Computed values

Task: estimate the r²SCAN result for BaCa₄Cd (P4/mmm, No. 123) ((001)-plane biaxial strain: +1.5%).
Answer: minimum optical phonon frequency ω_min at the Γ point (imaginary modes negative) 38.93 cm⁻¹

Q: What does PBEsol give for RbSnH (Ama2, No. 40)?
A: The minimum optical phonon frequency ω_min at the Γ point (imaginary modes negative) is 39.84 cm⁻¹.

Q: What does r²SCAN give for Ta2Co (I4/mcm)?
A: The minimum optical phonon frequency ω_min at the Γ point (imaginary modes negative) is 89.97 cm⁻¹.

Task: estimate the r²SCAN result for Na3PS4 (Pmn21) (on the lattice of Ag3PS4).
Answer: minimum optical phonon frequency ω_min at the Γ point (imaginary modes negative) 51.16 cm⁻¹

Task: estimate the vdW-DF3-opt2 result for BSi₂As (I-42d, No. 122).
Answer: minimum optical phonon frequency ω_min at the Γ point (imaginary modes negative) 144.7 cm⁻¹

Task: estimate the PBEsol result for antiperovskite La₃AlC.
Answer: minimum optical phonon frequency ω_min at the Γ point (imaginary modes negative) -100.2 cm⁻¹

Task: estimate the r²SCAN result for SrRu₂O₆ (P-31m, No. 162) ((0001)-plane biaxial strain: -3%).
Answer: minimum optical phonon frequency ω_min at the Γ point (imaginary modes negative) 108.8 cm⁻¹

Task: estimate the GFN1-xTB (tight binding) result for SiGe3 (R3m) (-3% biaxial strain in the (0001) plane).
Answer: minimum optical phonon frequency ω_min at the Γ point (imaginary modes negative) 43.74 cm⁻¹